We ran DFT-PBEsol on a C dopant on a Zn site in B4 ZnO (q = +2, C displaced from the lattice site after relaxation) (remark: rough, as an atom is too loosely held to be harmonic) and found that its C–O stretching force constant for the nearest O among the neighbors of C and of its initial site is 28.6 eV/Å², its longitudinal force constant between C and each of the 2nd to 3rd nearest O atoms neighboring it or its starting site is 25.7 eV/Å² and its longitudinal spring constant between carbon and its 4th nearest oxygen atom among the neighbors of its relaxed and initial positions is -2.0 eV/Å².